We ran HSE06 on C on Si's site near the interface of SiO2 on the polar faces of 4H-SiC (5.8 Å into the 4H-SiC from interface 1, the Si face, (0001), of 4H-SiC against SiO2, at a site bonded to 4 C) (remark: one site in one model; this method missed its lab check) and found that its isotropic C-13 hyperfine coupling of the atom with the largest spin density, charge state +1 is 84.1 MHz.